First-principles data

| formula | symmetry | system | theory | remark | formation energy [eV per atom] |
|---|---|---|---|---|---|
| Rb2Mg3SiAs4 | C222, no. 21 | - | PBEsol | - | -0.5 |
| Zn2CdS2Se | Cmc21, no. 36 | - | LDA | - | -0.8 |
| La2Cu2GeSn | P-6m2, no. 187 | - | r2SCAN | - | -0.7 |
| AuLi2PSe4 | I-42m | - | PBEsol+D4 | - | -0.4 |
| In3Al2NAs4 | Imm2, no. 44 | - | r2SCAN | - | -0.5 |
| magnesium titanium nitride MgTi3N | Pm-3m, no. 221 | - | PBEsol | - | -0.8 |
| Zn4TaNbN6 | Cm | - | r2SCAN | - | -0.7 |
| magnesium cadmium oxide MgCd3O4 | Cmmm, no. 65 | - | HSE06 | doubtful: it includes the strain energy of another functional's geometry | -1.4 |
| iron gallium oxide FeGa2O4 | P-3m1, no. 164 | - | HSE06 | doubtful: it includes the strain energy of another functional's geometry | -1.7 |
| gold nitride Au3N | Pm-3m, no. 221 | - | r2SCAN | - | 0.8 |
| RuNiIr | I4mm | - | optB88-vdW | - | 0.1 |
| Ti4Ni4In2BiSb | I-4, no. 82 | - | r2SCAN+rVV10 | - | -0.5 |
| VReS3Se | P3m1 | - | RPA@r2SCAN | - | -0.7 |
| cesium lead bromide CsPbBr3 | Cmcm, no. 63 | - | PET-OMat-S (machine-learned potential) | - | -1.5 |
| Au2AgZn intermetallic | P4/mmm, no. 123 | - | MS-B86bl | - | -0.2 |
| gold silicide Au3Si | I4/mcm, no. 140 | - | MS-PBEl | doubtful: it includes the strain energy of another functional's geometry | 0.1 |
| palladium zinc selenide Pd5ZnSe | P4/mmm, no. 123 | - | PET-OMat-S (machine-learned potential) | - | -0.3 |
| thallium vanadium selenide Tl3VSe4 | I-43m, no. 217 | - | PBEsol | - | -0.5 |
| Hg4Se3Te | Cm, no. 8 | - | BEEF-vdW | - | -0.1 |
| cadmium aluminum bismuth telluride CdAlBiTe | R3m, no. 160 | - | PET-OMAD-S (machine-learned potential) | - | -0.1 |
| Hf6Al3CN2 | C2/m, no. 12 | - | PET-OMAD-S (machine-learned potential) | - | -1.0 |
| ZnInGa3 | Cm | - | optB88-vdW | doubtful: it includes the strain energy of another functional's geometry | 0.0 |
| BaSnSb2O8 | P-3m1, no. 164 | - | PBEsol | - | -1.6 |
| TiReS2Te2 | P3m1, no. 156 | - | LDA | doubtful: it includes the strain energy of another functional's geometry | -0.5 |
| Mg3Cu2Sn | P4/mmm | - | PBEsol | - | -0.1 |
| InSb3SeTe5 | Pm, no. 6 | - | r2SCAN+D4+SOC | - | -0.2 |
| hafnium magnesium boride HfMgB4 | P6/mmm, no. 191 | 2 + 2 superlattice | r2SCAN | - | -0.6 |
| Au3In4 intermetallic | R-3m, no. 166 | - | PBEsol | - | -0.2 |
| Hg5S4Te | I-4m2, no. 119 | - | PBEsol | - | -0.2 |
| cesium lithium vanadium oxide CsLi2VO4 | I-42m, no. 121 | - | r2SCAN | - | -2.3 |
| BaGe2I6 | R-3m, no. 166 | - | r2SCAN | doubtful: it includes the strain energy of another functional's geometry | -1.0 |
| Li4NI | P4/nmm, no. 129 | - | r2SCAN+D3(BJ) | - | -0.6 |